DFT results

r²SCAN predicts that Ni₂CuAuZn₄ (#166) has a bulk modulus K of 152 GPa.

r²SCAN gives Na₃PtH₄ (#63) a bulk modulus K of 26 GPa.

r²SCAN+U gives MgV₅O₁₀ (#1) a bulk modulus K of 153 GPa.

r²SCAN+rVV10 gives CuMnIn₂Te₄ (#121) a bulk modulus K of 39 GPa.

r²SCAN predicts that La4NiPt3 (Pmm2) has a bulk modulus K of 81 GPa.

r²SCAN+rVV10 predicts that CrTiV₂O₁₀ (#115) has a bulk modulus K of 63 GPa.

r²SCAN predicts that YScPt₄Ga₂ (#187) has a bulk modulus K of 151 GPa.

r²SCAN predicts that Ti2NbP2 (P4/mbm) has a bulk modulus K of 165 GPa.